Simulation summary

Q: What does DFT (r2SCAN) give for Mn13Co10B6 (manganese cobalt boride) (No. 225)?
A: The shear elastic modulus is 99 GPa and the tensile modulus is 242 GPa.

Task: estimate the DFT (r2SCAN) result for Hf(CN2)2 (No. 60).
Answer: shear elastic modulus 20 GPa and tensile modulus 54 GPa

Task: estimate the DFT (r2SCAN) result for Ca3Mg6Si5 (calcium magnesium silicide) (No. 176).
Answer: shear elastic modulus 43 GPa and tensile modulus 103 GPa

Q: What does DFT (r2SCAN) give for Re2Fe3Si8 (rhenium iron silicide) (No. 88)?
A: The shear elastic modulus is 139 GPa and the tensile modulus is 344 GPa.